Computed values

We ran r2SCAN+rVV10 on the reaction Ta-N + HF → Ta-F + H-N of one molecule with one Ta-N bond in Ta3N5 (amorphous) (product state at one 2.08 Å bond chosen for a low-energy transition state, attacked Ta bonded to 6 N, leaving N bonded to 3 Ta at 90° and 100° to that bond) (remark: a learned potential made the glass; the molecule falls apart with no barrier; the attacked bond doesn't fully break) and found that its distance from the attacked Ta to the leaving N is 2.25 Å, its distance from the attacked Ta to the molecule's F is 1.96 Å, its distance from the molecule's F to the transferred H is 2.15 Å and its distance from the leaving N to the transferred H is 1.03 Å.